## tantalum tungsten molybdenum phosphide (TaWMoP3) [R3, #146], Zr substituting for Ta, 1 out of 4
GAM results
substitution energy E_sub: 0.1 eV

## intermetallic Zn7Al [P-6m2, #187], Hg substituting for Zn (site 3 of 3), 1 out of 21
DFT-HSE06 results
remark: doubtful: it includes the strain energy of another functional's geometry
substitution energy E_sub: 0.2 eV

## intermetallic W2Mo [C2/m, #12], Mn substituting for W (next to 6 Mo and 2 W), 1 out of 16
DFT-HSE06 results
substitution energy E_sub: 0.9 eV

## silicon disulfide [P2_1/c, #14], Sb substituting for Si, 1 out of 12
r²SCAN+D4 results
remark: doubtful: it includes the strain energy of another functional's geometry
substitution energy E_sub: 2.7 eV

## Bi2Te3-type indium(III) telluride, Ga substituting for In, 1 out of 14
rVV10 results
substitution energy E_sub: 0.2 eV

## silver indium telluride [I-42d, #122], Zn substituting for In, 1 out of 8
DFT (LDA) results
remark: doubtful: it includes the strain energy of another functional's geometry
substitution energy E_sub: 0.5 eV

## GeSi4 [I41/amd], Al substituting for Ge, 1 in 10
OFR2 results
remark: doubtful: it includes the strain energy of another functional's geometry
substitution energy E_sub: 0.9 eV

## SrLa2Ag2Al7 [C2/m], In substituting for Ag, 1 in 6
DFT-HSE06 results
substitution energy E_sub: 0.2 eV

## La5Ag2Sn [I4/mcm], Lu substituting for La (12-fold site), 1 in 20
DFT-r2SCAN results
substitution energy E_sub: 0.2 eV

## intermetallic Mg4La5Ag [P4/mmm, #123], In substituting for Ag, 1 out of 4
DFT-HSE06 results
substitution energy E_sub: -0.6 eV

## SnPb2Se2Te [P-3m1, #164], Bi substituting for Te, 1 out of 4
DFT-HSE06 results
remark: doubtful
substitution energy E_sub: 1.8 eV

## PtZn3 [Pm-3m], Cu substituting for Pt, 1 in 8
SevenNet-0 (machine-learned potential) results
substitution energy E_sub: 1.1 eV

## Mo3WSe4Te4 [Pmm2, #25], Ta substituting for Mo (site 3 of 3), 1 out of 6
PET-OMat-S (machine-learned potential) results
remark: doubtful: it includes the strain energy of another functional's geometry
substitution energy E_sub: -0.3 eV

## Bi2Si3O9 [P6_3/m, #176], Gd substituting for Bi, 1 out of 4
DFT-HSE06 results
substitution energy E_sub: -5.8 eV

## orthorhombic barium indate, Cd substituting for In (6-fold site), 1 out of 8
DFT-PBEsol results
substitution energy E_sub: 2.5 eV

## silver arsenide (Ag8As) [I4/mmm, #139], Pt substituting for Ag (next to 11 Ag and 1 As), 1 out of 24
TM results
remark: doubtful: it includes the strain energy of another functional's geometry
substitution energy E_sub: -0.2 eV

## intermetallic NiCu2Al [P4/mmm, #123], Ge substituting for Al, 1 out of 8
DFT-r2SCAN results
substitution energy E_sub: 1.0 eV

## tantalum disulfide [R-3m, #166], Ga substituting for Ta, 1 out of 8
HSE06+D3(BJ) results
remark: doubtful: it includes the strain energy of another functional's geometry
substitution energy E_sub: 2.2 eV

## C15 Co2Ti [Fd-3m, #227], Zn substituting for Ti, 1 out of 8
PET-OMat-S (machine-learned potential) results
substitution energy E_sub: 0.9 eV

## lutetium tantalum oxide (Lu3TaO7) [C222_1, #20], Ti substituting for Lu (7-fold site), 1 out of 12
r²SCAN+rVV10 results
substitution energy E_sub: 2.5 eV

## L12 PtNi3 [Pm-3m], Sc substituting for Pt, 1 in 8
DFT-r2SCAN results
remark: doubtful: it includes the strain energy of another functional's geometry
substitution energy E_sub: -0.6 eV

## Ba2MgUO6 [Fm-3m], Sr substituting for Ba, 1 in 8
DFT-PBEsol results
substitution energy E_sub: 0.3 eV

## D03 triiron aluminide, Ru substituting for Al, 1 out of 8
PET-OMat-S (machine-learned potential) results
substitution energy E_sub: 1.1 eV

## intermetallic Sr4Pd5Zn3 [P-6m2, #187], Hg substituting for Zn (site 2 of 2), 1 out of 9
SevenNet-l3i5 (machine-learned potential) results
substitution energy E_sub: -0.1 eV